DFT results

Within r2SCAN+rVV10, SnGe3Se8O24 (#14) is found to have a bulk modulus of 62 GPa.